First-principles data

Crystal & Symmetry & Case & Theory & Result \\
\hline
LuTaO$_{4}$ & P$\bar{4}$m2 & at 5 GPa & DFT-PBEsol & relative volume change -2.418 % \\
SrMgSi & P4/nmm & - & DFT-r2SCAN & minimum optical phonon frequency ω$_{min}$ at the Γ point (imaginary modes negative) 99.62 1/cm \\